- tetragonal TiRu$_{3}$ in #139: revPBE (remark: doubtful: it includes the strain energy of another functional's geometry) energy of formation -0.1 eV/atom